1. monoclinic V2ULi3S6 [C2/m]: DFT-r2SCAN average volume per atom 17.6 Å³ per atom
2. C3H6AgClN4 [Pnma]: r2SCAN+rVV10 Vzz at the Ag nucleus -25.0 ×10²¹ V/m², ηQ(Ag) 0.45, Vzz at the Cl nucleus 8.62 ×10²¹ V/m², ηQ(Cl) 0.03, Cl quadrupolar coupling constant CQ (absolute value) 17.0 MHz, highest-frequency Cl NQR line 8.51 MHz